Computed values

MgZn<sub>2</sub>Se<sub>3</sub> (magnesium zinc selenide) (space group Imm2, orthorhombic) by WC -> hole effective mass (harmonic mean over directions) 0.310 m₀
cubic perovskite AlBiO3 (space group Pm-3m), at 2.5 GPa by AM05 -> mean atomic volume 10.4 Å³ per atom